[HSE06 on r²SCAN geometries] amorphous InGaO_x (In/Ga = 1/5), Ga atom (bonded to 4 O; 3.35 Å from the defect) at an O vacancy holding two H (charge 0; as two H on metals; the missing O was bonded to 1 In and 3 Ga; nearest metals Ga at 2.1 Å, Ga at 2.1 Å, In at 2.3 Å, Ga at 2.8 Å and In at 3.5 Å) (remark: such values missed their lab check; a learned potential made the glass): ⁷¹Ga quadrupole coupling constant (C_Q) = 21.9 MHz
[r²SCAN+rVV10] Cl/Si(100)-(2×1) with Cl-Si-Si-Cl dimers, etch step (*Ge)2(*GeCl)SiCl + HCl(g) → (*Ge)(*GeCl)SiCl2 + *GeH (HCl breaking the Si-Ge back bond; Ge in place of three of the site's Si neighbours), in-plane cell area of 1.18 nm²: Si-Cl distance at the transition state (a bond that the reaction forms) = 2.89 Å, Ge-H distance at the transition state (a bond that the reaction forms) = 1.76 Å, chlorine–hydrogen separation in the transition state for the bond that breaks = 1.82 Å, silicon–germanium separation in the transition state for the bond that breaks = 2.78 Å, transition-state imaginary frequency ν‡ (lower limit) = 457 cm⁻¹
[r²SCAN+rVV10] amorphous Si₄₀O₄₀N₁₈C₁₀H₁₄ cell representing SiOCN with 11 at.% H, reaction Si-O + NH3 → Si-NH2 + H-O of one molecule with one Si-O bond, product state for one representative 1.62 Å bond, attacked Si coordinated to 3 O and 1 N, leaving O coordinated to 2 Si at 120° to that bond (remark: the glass is a bond-switching model; the attacked bond doesn't fully break): net atomic charge on the attacked Si (Bader) = 3.20 e, Bader charge on the leaving O atom = -1.53 e, net Bader charge on the reacting molecule's N = -1.58 e, q_Bader(transferred H) = 0.67 e
[r²SCAN+rVV10] amorphous HfO₂ surface with an OH density of 6.7 nm⁻², reaction [C2H3O2]* + HfCp2Me2 → Me* + [C2H3O2]Hf(C5H5)2Me* (HfCp2Me2 = bis(cyclopentadienyl)dimethylhafnium) at a full inhibitor layer of acetic acid (bound by AcOH + OH* → C2H3O2* + H2O; 6.7 per nm²), supercell area of 1.19 nm² (remark: not checked against measurements; one patch of a glass that a learned potential made): adsorbed-product state energy with respect to the isolated reactants = 0.97 eV
[PBEsol] adsorbed Si atom on Ca-terminated CaSi(010) (CrB type), bulk-terminated, minimum-surface-energy termination (remark: not checked against measurements): E_f,eff (300 °C, stoichiometric bulk reference) = 0.60 eV
[LAK on r²SCAN geometries] a-InGaZnO₄ at a low density of 4.75 g/cm³, O atom (neighbours Ga at 1.86 Å (which has 4 O), Ga at 1.92 Å (4 O), In at 2.10 Å (5 O); 2.63 Å from the defect) at an O vacancy holding one H (charge +1; as H on metal; the missing O was bonded to 1 In, 2 Ga and 1 Zn; nearest metals Ga at 1.9 Å, Ga at 2.2 Å, In at 2.3 Å, Zn at 2.5 Å and Ga at 3.0 Å) (remark: such values missed their lab check; a learned potential made the glass): ¹⁷O NMR quadrupolar coupling parameter C_Q = 5.18 MHz, EFG asymmetry parameter η = 0.51
[r²SCAN] the Ir vacancy on fcc Ir(111), in a larger cell of 150 sites, ideal cut (remark: not checked against measurements): E_f (relative to bulk) = 1.82 eV
[HSE06] P21/c monoclinic phase of ZrO₂ with Te dopants occupying 12.5% of cation sites, stress-free, Zr₂₈Te₄O₆₄ SQS supercell, one configuration (remark: not checked against measurements): mean high-frequency relative permittivity = 4.70